near-interface Ge vacancy in SiO₂/Si₀.₇₅Ge₀.₂₅(001) (Si₀.₇₅Ge₀.₂₅ pseudomorphic to Si), in the Si₀.₇₅Ge₀.₂₅, 6.3 Å away from interface 1, site bonded to 1 germanium and 3 silicon atoms by TASK (remark: one site in one model; a nearby site is lower; a lower state of another sort isn't counted; not converged with the cell's size; the same calculation in HSE06 missed its lab check) → defect transition level (-1/-2) above E_V of Si₀.₇₅Ge₀.₂₅ 0.60 eV